DFT results

r2SCAN+U run on FeV2O5 (P-1) finished: spin polarisation of a current along its best direction = 0.00 %, largest altermagnetic splitting = 0.00 eV, mean altermagnetic splitting = 0.000 eV, lead of the best altermagnetic order over the best other = -9.8 meV per magnetic atom
r2SCAN+U run on NiOs2O6 (P4_2/mnm) (remark: the magnetic order is undecided) finished: largest atomic moment = 1.67 μB, magnetisation = 0.00 T, lead of parallel spins over the best other order = -43.2 meV per magnetic atom
r2SCAN run on Fe4Al4Si (P4/m) finished: net moment = 0.00 μB/atom
r2SCAN run on Fe7Si (Pm-3) finished: shear modulus = 84 GPa, Young's modulus = 212 GPa
r2SCAN run on AlPO4 (aluminum phosphate) (Pnma) finished: calculated least direct gap = 6.13 eV
r2SCAN run on InRu2O6 (P4_2/mnm) finished: bulk modulus = 228 GPa
r2SCAN run on ZrMn2FeRh4Ga2 (C2/m) finished: density = 9.32 g/cm³, energy above competing phases = 71 meV/atom, cohesive energy = 5.02 eV/atom, states at Fermi level = 0.38 per eV per atom
r2SCAN run on KAuO2 (potassium aurate) (Cmcm) finished: density = 5.84 g/cm³, energy above competing phases = 12 meV/atom, cohesive energy = 3.39 eV/atom; vs expt.: KAuO2 (Pmmm): density 7.06 g/cm³ (X-ray powder diffraction)